{"compound": "AlF₃ on the (100) surface of rhodium", "method": "detailed balance with unit sticking on r2SCAN+rVV10//rev-vdW-DF2", "remark": "the same calculation in rev-vdW-DF2 missed its lab check on binding energies", "common logarithm of the desorption rate coefficient k_des in s⁻¹ at 200 °C": -2.0, "common logarithm of the desorption rate coefficient k_des in s⁻¹ at 300 °C": 1.0, "common logarithm of the desorption rate coefficient k_des in s⁻¹ at 400 °C": 3.1}